{"compound": "cation–anion codoped Pca2₁ Hf0.5Zr0.5O2 (Y on 6.25% of cation sites, H on 3.12% of anion sites)", "system": "zero pressure, single Hf15Zr15Y2O62H2 SQS realization, uniform (no nucleation or domain walls) switching via Pbcm with through-plane O displacement past the cations", "method": "r²SCAN+rVV10", "remark": "not checked against measurements", "switching barrier [meV per formula unit]": 141.2, "energy of the reversed state relative to the start, with the dopants left in place [meV per formula unit]": 1.5, "spontaneous polarization (half the charge switched along c) [μC/cm²]": 66.1}